Calculations on MoO2Cl2 adsorbed on a full inhibitor layer of butanoic acid (bound by nPrCOOH + NH2* → C4H7O2* + NH3; 4.3 per nm²) on a-Si3N4 slab terminated by NH2 (4.3 nm⁻²) and NH (4.3 nm⁻²) (1.16 nm² supercell) with optB88-vdW//r²SCAN+rVV10 (remark: not checked against measurements; one patch of a glass that a learned potential made; the slab has a lower form) yield a molecular adsorption energy (negative if bound) of -0.98 eV.

With ωB97M-V//r²SCAN+rVV10, we obtain for H2O adsorbed on a full inhibitor layer of 1,2,4-triazole (bound by triazole + OH* → C2H2N3* + H2O; 3.4 per nm²) on non-crystalline SiO2 with 4.1 surface OH groups per square nanometer (1.45 nm² supercell) (remark: r2SCAN+rVV10 missed its lab check on layers' densities and losses; one patch of a glass that a learned potential made; the slab has a lower form) a molecular adsorption energy (negative if bound) of -0.58 eV.

Calculations on trimethylaluminium adsorbed on TiN(111) covered by a complete O layer continuing the N sublattice, with H on one third of the O atoms (0.93 nm² supercell) with r²SCAN+rVV10 (remark: not checked against measurements) yield a molecular adsorption energy (negative if bound) of -1.70 eV.

Calculations on H2 adsorbed on a full inhibitor layer of 1,2,4-triazole (bound by triazole + OH* → C2H2N3* + H2O; 2.7 per nm²) on non-crystalline Al2O3 with 7.2 surface OH groups per square nanometer (1.11 nm² supercell) with rev-vdW-DF2//r²SCAN+rVV10 (remark: r2SCAN+rVV10 missed its lab check on layers' densities and losses; one patch of a glass that a learned potential made; the slab has a lower form) yield a molecular adsorption energy (negative if bound) of -0.04 eV.

Calculations on tetraisopropoxohafnium adsorbed on a full inhibitor layer of acetylacetone (enol) (bound by Hacac → C5H7O2* + ½ H2; 2.7 per nm²), less one molecule per cell, on pristine W(110) (1.48 nm² supercell) with optB88-vdW//r²SCAN+rVV10 (remark: not checked against measurements) yield a molecular adsorption energy (negative if bound) of -1.42 eV.

With r²SCAN+rVV10, we obtain for HfCl4 adsorbed on a full inhibitor layer of benzenethiol (bound by PhSH + OH* → C6H5S* + H2O; 4.2 per nm²) on non-crystalline HfO2 with 6.7 surface OH groups per square nanometer (1.19 nm² supercell) (remark: not checked against measurements; includes a rearrangement of the surface; one patch of a glass that a learned potential made) a molecular adsorption energy (negative if bound) of -0.58 eV.

Calculations on bis(ethylbenzene)molybdenum adsorbed on a full inhibitor layer of butanal (bound by butanal → C4H7O* + ½ H2; 5.9 per nm²), less one molecule per cell, on pristine Mo(110) (1.54 nm² supercell) with rev-vdW-DF2//r²SCAN+rVV10 (remark: not checked against measurements) yield a molecular adsorption energy (negative if bound) of -0.55 eV.

With optB88-vdW//r²SCAN+rVV10, we obtain for MoO2Cl2 adsorbed on Ru(0001) surface covered by a quarter monolayer of oxygen on hcp sites in a (2×2) pattern (1.01 nm² supercell) (remark: not checked against measurements) a molecular adsorption energy (negative if bound) of -2.01 eV.

Calculations on (diisopropylamino)silane adsorbed on a full inhibitor layer of aniline (bound by aniline → C6H6N* + ½ H2; 5.4 per nm²), less one molecule per cell, on pristine Cu(111) (1.48 nm² supercell) with optB88-vdW//r²SCAN+rVV10 (remark: not checked against measurements) yield a molecular adsorption energy (negative if bound) of -0.57 eV.